Task: estimate the r2SCAN+rVV10 result for substitutional W on the Zn site (WZn) in ordered Mg0.5Zn0.5Se [P-4m2] (chemically ordered alloy) (remark: this charge state isn't settled).
Answer: QTAIM charge of the W atom with the defect in the +1 charge state 1.19 e

Task: estimate the r2SCAN+rVV10 result for substitutional W on the Ge site (WGe) in ordered GeSe0.25S0.75 [P-1] (ordered compound, not a random alloy, Wyckoff site 2i, 3 × S at d_avg = 2.44 Å).
Answer: QTAIM charge of the W atom with the defect in the +1 charge state 1.33 e, QTAIM charge of the W atom with the defect in the 0 charge state 1.17 e, QTAIM charge of the W atom with the defect in the -1 charge state 1.04 e and QTAIM charge of the W atom with the defect in the -2 charge state 0.94 e